* Ni<sub>2</sub>PAs (P-6m2): PET-OMat-S (machine-learned potential) ΔH<sub>f</sub> -0.3 eV/atom
* ZrWN2 (P-6m2): PBEsol ΔH<sub>f</sub> -1.1 eV/atom
* ThAg<sub>2</sub> (P6/mmm): r²SCAN ΔH<sub>f</sub> -0.2 eV/atom
* Co2Ni2Si3Ge (P1), 2 + 2 superlattice: PBEsol (remark: doubtful: it includes the strain energy of another functional's geometry) ΔH<sub>f</sub> -0.5 eV/atom
* Mn<sub>2</sub>Fe<sub>2</sub>Pt<sub>2</sub>CoNi (Pm), (1,1) superlattice: LDA (remark: doubtful: it includes the strain energy of another functional's geometry) ΔH<sub>f</sub> 0.2 eV/atom
* Ga<sub>2</sub>PAs (Cm): PET-OMAD-S (machine-learned potential) ΔH<sub>f</sub> -0.3 eV/atom
* TaHfVC<sub>2</sub> (R3m): MACE-MPA-0 (machine-learned potential) ΔH<sub>f</sub> -0.5 eV/atom
* ZrSeTe, free-standing 2D crystal: PBE+D3(BJ) ΔH<sub>f</sub> -0.9 eV/atom
* WFe<sub>2</sub>Al (Fm-3m): PET-OMat-S (machine-learned potential) ΔH<sub>f</sub> -0.2 eV/atom
* InGaAlAs3 (Pc), 2 + 2 superlattice: LAK (remark: doubtful: it includes the strain energy of another functional's geometry) ΔH<sub>f</sub> -0.5 eV/atom
* CoAg (P-6m2): PBEsol ΔH<sub>f</sub> 0.5 eV/atom
* HfZrCo4 (F-43m), 1 + 1 superlattice: r²SCAN ΔH<sub>f</sub> -0.2 eV/atom
* Co<sub>2</sub>Ni<sub>2</sub>SiGe<sub>3</sub> (Pm), (1,1) superlattice: vdW-DF-cx ΔH<sub>f</sub> -0.3 eV/atom
* AlCNi<sub>3</sub> (Pm-3m): LDA (remark: doubtful: it includes the strain energy of another functional's geometry) ΔH<sub>f</sub> -0.2 eV/atom
* PdPtAu<sub>2</sub> (P-6m2), (1,1) superlattice: r²SCAN ΔH<sub>f</sub> 0.0 eV/atom
* 2H delafossite CuInO<sub>2</sub>: LDA ΔH<sub>f</sub> -1.3 eV/atom
* CdHgZn2Se4 (P3m1), 1 + 1 superlattice: PBE+D4 (remark: doubtful: it includes the strain energy of another functional's geometry) ΔH<sub>f</sub> -0.5 eV/atom
* SrCoO<sub>2</sub> (P4/mmm): PBE ΔH<sub>f</sub> -1.8 eV/atom
* Zn2PI, sheet: PET-MAD-S 1.6+D3(BJ) (machine-learned potential) ΔH<sub>f</sub> -0.4 eV/atom
* Cs<sub>2</sub>Ta<sub>2</sub>Se<sub>3</sub>S<sub>3</sub> (P3m1), (2,2) superlattice: PBEsol ΔH<sub>f</sub> -1.1 eV/atom
* YAl<sub>2</sub>Si<sub>2</sub> (P-3m1): PBE ΔH<sub>f</sub> -0.4 eV/atom
* CsSnClBr<sub>2</sub> (P4/mmm): MS2 (remark: doubtful: it includes the strain energy of another functional's geometry) ΔH<sub>f</sub> -1.4 eV/atom
* Ni<sub>2</sub>SeS (P-6m2), (3,3) superlattice: r2SCAN+rVV10 (remark: doubtful: it includes the strain energy of another functional's geometry) ΔH<sub>f</sub> -0.3 eV/atom
* A15 Nb3Ga (Pm-3n): PBEsol ΔH<sub>f</sub> -0.2 eV/atom
* InGaSeS (Pm), (1,1) superlattice: PBE (remark: doubtful: it includes the strain energy of another functional's geometry) ΔH<sub>f</sub> -0.5 eV/atom
* C15 CaAl<sub>2</sub> (Fd-3m): PET-OMat-S (machine-learned potential) ΔH<sub>f</sub> -0.3 eV/atom [expt.: formation enthalpy = -100 kJ/mol]
* layered perovskite Li<sub>2</sub>SrTa<sub>2</sub>O<sub>7</sub> (I4/mmm): MS2 (remark: doubtful: it includes the strain energy of another functional's geometry) ΔH<sub>f</sub> -2.8 eV/atom
* NaBiSe2 (P3m1): r²SCAN ΔH<sub>f</sub> -0.7 eV/atom
* layered hexagonal ScN: PBE (remark: doubtful: it includes the strain energy of another functional's geometry) ΔH<sub>f</sub> -1.9 eV/atom [expt.: ScN (cubic, Fm-3m): formation enthalpy = -313.8 kJ/mol (298 K)]
* InScGaAlO<sub>6</sub> (R3), (2,2) superlattice: LDA ΔH<sub>f</sub> -2.8 eV/atom
* Ti2CoRuPt2Cu2 (Pmmm), 2 + 2 superlattice: PBE (remark: doubtful: it includes the strain energy of another functional's geometry) ΔH<sub>f</sub> -0.5 eV/atom
* Ge2SSe (Cm): LDA (remark: doubtful: it includes the strain energy of another functional's geometry) ΔH<sub>f</sub> -0.4 eV/atom